Calculated properties

With r²SCAN, we obtain for PbBiO2Cl (space group Cmcm) a first moment of the normalized lead partial phonon density of states of 82 cm^-1, a first moment of the normalized bismuth partial phonon density of states of 111 cm^-1, a first moment of the normalized oxygen partial phonon density of states of 369 cm^-1 and a first moment of the normalized chlorine partial phonon density of states of 108 cm^-1.
With r2SCAN+rVV10, we obtain for C7H7ClCoN2O4 (space group C2/c, no. 15) a first moment of the normalized cobalt partial phonon density of states of 182 cm^-1, a first moment of the normalized carbon partial phonon density of states of 896 cm^-1, a first moment of the normalized oxygen partial phonon density of states of 507 cm^-1, a first moment of the normalized nitrogen partial phonon density of states of 866 cm^-1, a first moment of the normalized hydrogen partial phonon density of states of 1679 cm^-1 and a first moment of the normalized chlorine partial phonon density of states of 124 cm^-1.
With r²SCAN, we obtain for Cd4Al6O12Te (space group I-43m) a first moment of the normalized cadmium partial phonon density of states of 117 cm^-1, a first moment of the normalized aluminum partial phonon density of states of 485 cm^-1, a first moment of the normalized oxygen partial phonon density of states of 481 cm^-1 and a first moment of the normalized tellurium partial phonon density of states of 110 cm^-1.
With r2SCAN+rVV10, we obtain for AuAlSe2 (space group P42/m) a first moment of the normalized gold partial phonon density of states of 71 cm^-1, a first moment of the normalized aluminum partial phonon density of states of 294 cm^-1 and a first moment of the normalized selenium partial phonon density of states of 155 cm^-1.
With r²SCAN, we obtain for PdSe (space group P42/m) a mean vibrational frequency of 164 cm^-1, an equivalent Debye temperature for the first phonon frequency moment of 315 K, a width of the largest phonon bandgap of 0 cm^-1, a zero-point energy of 30.5 meV/atom and a specific heat at constant volume at 298 K of 0.253 J g⁻¹ K⁻¹.
With r2SCAN+rVV10, we obtain for Cu2In2Te3S (space group C2, no. 5) a first moment of the normalized copper partial phonon density of states of 119 cm^-1, a first moment of the normalized indium partial phonon density of states of 117 cm^-1, a first moment of the normalized tellurium partial phonon density of states of 116 cm^-1 and a first moment of the normalized sulfur partial phonon density of states of 256 cm^-1.
Calculations on intermetallic ZrFeRhAl (space group F-43m, no. 216) with r²SCAN yield a first moment of the normalized zirconium partial phonon density of states of 199 cm^-1, a first moment of the normalized iron partial phonon density of states of 205 cm^-1, a first moment of the normalized rhodium partial phonon density of states of 169 cm^-1 and a first moment of the normalized aluminum partial phonon density of states of 281 cm^-1.
Calculations on barylite-2O BaBe2Si2O7 with r²SCAN yield a first moment of the normalized barium partial phonon density of states of 86 cm^-1, a first moment of the normalized beryllium partial phonon density of states of 674 cm^-1, a first moment of the normalized silicon partial phonon density of states of 600 cm^-1 and a first moment of the normalized oxygen partial phonon density of states of 524 cm^-1.